Computed values

When an In_Ge center in diamond-cubic germanium (at the measured lattice, charge -1, atom: Ge with 3 Ge at 2.43 Å and 1 In at 2.55 Å, 2.6 Å from the defect) is calculated with r2SCAN, the net Bader charge on Ge in the ground state is -0.12 e and the Bader charge difference Δq of Ge (defective minus pristine crystal) is -0.12 e.